Simulation summary

At the r²SCAN level, Tl substituting for Ga in Hf4ZnGa (P4/mcc) (1 in 4) shows an a of 6.719 Å, a c of 5.276 Å, an average nearest-neighbor distance at the 10-coordinate dopant site of 2.890 Å and a ΔV/V (per-atom volumes) of 2.124 %.

According to SOGGA, the (010) surface of Mn2Fe2Co (Fmmm) (3.9 Å film) has a total magnetic moment per atom of 1.19 Bohr magnetons per atom.